At the r²SCAN+rVV10 level, As2SSe2 (C2/m, No. 12) (at 300 kelvin) shows a heat-carrier mean free path (median) of 8.3 nm, a median group velocity of heat-carrying phonons of 1.7 km/s and a median relaxation time τ of the heat carriers of 4.6 ps.

According to r2SCAN, BaO4Y2 (Cmcm, No. 63) (at 300 kelvin) has a heat-carrier mean free path (median) of 34 nm, a median group velocity of heat-carrying phonons of 3.0 km/s and a median relaxation time τ of the heat carriers of 11 ps.

At the r²SCAN+rVV10 level, AlCs6K3Sb4 (P63/mmc, No. 194) (at 300 kelvin) shows a heat-carrier mean free path (median) of 15 nm, a median group velocity of heat-carrying phonons of 1.4 km/s and a median relaxation time τ of the heat carriers of 8.7 ps.

According to r²SCAN+rVV10, CdBr2 (R-3m) (at 300 K) has a heat-carrier mean free path (median) of 13 nm, a median group velocity of heat-carrying phonons of 1.6 km/s and a median relaxation time τ of the heat carriers of 7.5 ps.